DFT results

With PBE, we obtain for BeZnSe₂ [P3m1, trigonal] (+4.5% shear deformation between [1-100] and [0001]) a theoretical bandgap energy of 2.08 eV.
Calculations on AgCuBr₂ [R3m, rhombohedral] (ε_[0001] = +0.75%, uniaxial) with GFN1-xTB (tight binding) yield a theoretical bandgap energy of 2.11 eV.